Calculated properties

Q: What does r2SCAN+rVV10 give for Co-doped tetragonal (P42/nmc) Hf0.5Zr0.5O2 with Co on 6.25% of cation sites and compensating vacancies on 3.12% of O sites (stress-free, one quasi-random Hf15Zr15Co2O62 cell)?
A: The mean net Bader charge of Co is 1.38 e, the mean net Bader charge of Hf is 2.73 e, the mean net Bader charge of Zr is 2.69 e and the mean net Bader charge of O is -1.36 e.